{"formula": "NaGaAs", "sg": "C2/m", "case": "(001) surface, 7.1 Å film", "xc": "r2SCAN", "E_vac − E_CBM [eV]": 2.33}
{"formula": "Hf5Te4", "sg": "I4/m", "case": "Sc substituting for Hf (13-fold site), 1 in 15", "xc": "r2SCAN+rVV10+SOC", "near-Fermi-level density of states (DOS, window half-width ≈ 0.4 eV) [states/eV per atom]": 0.586}
{"formula": "AsSe₂", "sg": "No. 12", "case": "two-dimensional structure, 1-layer-thick film", "xc": "LDA", "remark": "doubtful: it includes the strain energy of another functional's geometry", "E_f [eV/atom]": 0.06}
{"formula": "ordered CdS₀.₄Se₀.₂Te₀.₄", "sg": "No. 8", "case": "(010) slab, 6.5 Å thin film", "xc": "LDA", "remark": "doubtful: it includes the strain energy of another functional's geometry", "surface formation energy [J/m^2]": 0.42}
{"formula": "Ba₃MgGe₂", "sg": "No. 72", "xc": "PBEsol", "Hill shear modulus [GPa]": 14.77, "Hill-averaged Young's modulus [GPa]": 37.16, "isotropic Poisson ratio (VRH)": 0.258, "longitudinal sound velocity v_l (polycrystalline) [km/s]": 3.074, "transverse acoustic velocity v_T in polycrystalline form [km/s]": 1.755, "elastic Debye temperature θ_D [K]": 180.0}
{"formula": "NiBiTe", "sg": "No. 156", "case": "In_Bi, on 1 of 9 sublattice sites", "xc": "r2SCAN+SOC", "remark": "doubtful: it includes the strain energy of another functional's geometry", "energy of substitution [eV]": 0.10}
{"formula": "ZrAsS", "sg": "No. 12", "case": "neutral Nᵢ, 30-site supercell, all Δμ = 0 relative to the elemental phases", "xc": "LDA", "remark": "doubtful: it includes the strain energy of another functional's geometry", "ΔE_f [eV]": 0.13}
{"formula": "YFeF₆", "sg": "No. 12", "case": "two-dimensional structure, 2L", "xc": "r2SCAN", "maximum spin magnetic moment on a single atom [Bohr magnetons]": 4.128}